Simulation summary

compound & space group & functional & remark & ΔE (vs. P42/nmc phase) [meV atom⁻¹] \\
\hline
zirconium disulfide (ZrS$_{2}$) & P2$_{1}$/c, monoclinic & rSCAN & doubtful: it includes the strain energy of another functional's geometry & -173.9 \\